Simulation summary

When BaAuCd3 (No. 107) is calculated with PET-OMat-S (machine-learned potential), the lowest optical phonon at the zone centre (negative if imaginary) is 46.44 cm⁻¹. When InGaAlP3 (No. 156) (biaxially strained by +1.5% in the (0001) plane) is calculated with PET-OMAD-S (machine-learned potential), the volume is 22 Å³/atom.